{"compound": "Hf3O5", "space_group": "P63/mmc", "method": "r2SCAN meta-GGA", "formation energy [eV/atom]": -3.29}
{"compound": "tetragonal SrMg₅Ge₃", "space_group": "P4/nmm", "method": "r2SCAN meta-GGA", "mass density [g/cm3]": 3.42, "energy relative to competing phases [meV per atom]": -1, "cohesive energy (E_coh) [eV/atom]": 2.89, "density of states at the Fermi energy [per eV per atom]": 0.01}
{"compound": "Co2BeZn", "space_group": "P-6m2", "method": "r2SCAN meta-GGA", "atomic volume [Å³ per atom]": 10.7}
{"compound": "tetragonal ReFePt₂", "space_group": "I4/mmm", "method": "r2SCAN meta-GGA", "mass density [g/cm3]": 18.44, "energy relative to competing phases [meV per atom]": 235, "cohesive energy (E_coh) [eV/atom]": 5.96, "density of states at the Fermi energy [per eV per atom]": 0.83}
{"compound": "TbInS3", "space_group": "Cmcm", "system": "no spin", "method": "r2SCAN+rVV10", "mass density [g/cm3]": 5.83}
{"compound": "hexagonal Ba₃YInSb₄", "space_group": "P6₃/mmc", "method": "r2SCAN meta-GGA", "calculated electronic band gap [eV]": 0.00}
{"compound": "Y3ThSbO5", "space_group": "Imm2", "system": "(101) surface", "method": "r2SCAN meta-GGA", "specific surface energy [J/m2]": 0.88}
{"compound": "PtV4N3", "space_group": "P63/mmc", "method": "r2SCAN meta-GGA", "site magnetic moment (max.) [μB]": 0.97, "magnetization [T]": 0.00, "magnitude of the spin polarisation of the Fermi-level density of states [%]": 0.00, "E(lowest non-FM order) − E(FM) [meV per magnetic atom]": -46}